DFT results

r2SCAN+rVV10 predicts that polar orthorhombic (Pca21) Hf0.5Zr0.5O2 with Al on 6.25% of the cation sites, Ge on 3.12% of the cation sites and compensating vacancies on 1.56% of the O sites (stress-free, one quasi-random Zr15Hf14Al2GeO63 cell, uniform polarization reversal with oxygen crossing the cation planes, through Pbcm) (remark: this method missed its lab check; real films switch at far lower fields) has a homogeneous-switching coercive field from the path's steepest slope, forward of 18.4 MV/cm and an intrinsic E_c from the steepest slope of the path (backward) of 16.3 MV/cm.
r2SCAN+rVV10 predicts that HfO2:(In,Nb) in the polar Pca2₁ phase, on 12.5% and 12.5% of cation sites respectively (σ = 0, Hf24In4Nb4O64 SQS (one configuration), homogeneous P reversal through Pbcm, O anions traversing the metal planes) (remark: this method missed its lab check; real films switch at far lower fields) has a homogeneous-switching coercive field from the path's steepest slope, forward of 17.4 MV/cm and an intrinsic E_c from the steepest slope of the path (backward) of 16.2 MV/cm.
LDA predicts that wurtzite GaN co-doped with Mg (16.7% of cation sites) and Si (16.7% of cation sites) (zero external stress, single Ga32Mg8Si8N48 SQS cell, concerted ferroelectric switching via layered hexagonal geometry) (remark: the same calculation in r2SCAN+rVV10 missed its lab check; real films switch at far lower fields) has a homogeneous-switching coercive field from the path's steepest slope, forward of 41.6 MV/cm and an intrinsic E_c from the steepest slope of the path (backward) of 42.6 MV/cm.
PBEsol predicts that polar orthorhombic (Pca21) ZrO2 with Mn on 6.25% of the cation sites and compensating vacancies on 3.12% of the O sites (stress-free, one quasi-random Zr30Mn2O62 cell, uniform polarization reversal through the tetragonal structure) (remark: the same calculation in r2SCAN+rVV10 missed its lab check; probably an upper bound; real films switch at far lower fields) has a homogeneous-switching coercive field from the path's steepest slope, forward of 8.0 MV/cm and an intrinsic E_c from the steepest slope of the path (backward) of 4.1 MV/cm.
r2SCAN+rVV10 gives polar orthorhombic (Pca21) ZrO2 with Fe on 18.8% of the cation sites and compensating vacancies on 4.69% of the O sites (stress-free, one quasi-random Zr26Fe6O61 cell, uniform polarization reversal through the tetragonal structure) (remark: this method missed its lab check; includes an atom's hop to another site; probably an upper bound; an electronic state is unsure; real films switch at far lower fields) a homogeneous-switching coercive field from the path's steepest slope, forward of 7.8 MV/cm and an intrinsic E_c from the steepest slope of the path (backward) of 18.1 MV/cm.
r2SCAN+rVV10 predicts that Hf0.5Zr0.5O2:Ga (Pca2₁, 6.25% cation-site substitution, 1.56% of O sites vacant for charge balance) ((001) film, -1% biaxial strain, Hf15Zr15Ga2O63 SQS cell, homogeneous polarization switching with polar and spacer layers interchanged) (remark: this method missed its lab check; real films switch at far lower fields) has a homogeneous-switching coercive field from the path's steepest slope, forward of 8.6 MV/cm and an intrinsic E_c from the steepest slope of the path (backward) of 6.5 MV/cm.
LDA gives wurtzite GaN co-doped with Ca (8.33% of cation sites) and Ta (4.17% of cation sites) (zero external stress, single Ga42Ca4Ta2N48 SQS cell, concerted ferroelectric switching via layered hexagonal geometry) (remark: the same calculation in r2SCAN+rVV10 missed its lab check; real films switch at far lower fields) a homogeneous-switching coercive field from the path's steepest slope, forward of 32.2 MV/cm and an intrinsic E_c from the steepest slope of the path (backward) of 33.3 MV/cm.
r2SCAN gives ZrO2:Al (Pca2₁, 6.25% cation-site substitution, 1.56% of O sites vacant for charge balance) (film orientation (001), biaxial strain -1%, one Zr30Al2O63 SQS, switching path: uniform, via Pbcm, oxygen through the cation planes) (remark: the same calculation in r2SCAN+rVV10 missed its lab check; real films switch at far lower fields) a homogeneous-switching coercive field from the path's steepest slope, forward of 16.7 MV/cm and an intrinsic E_c from the steepest slope of the path (backward) of 12.3 MV/cm.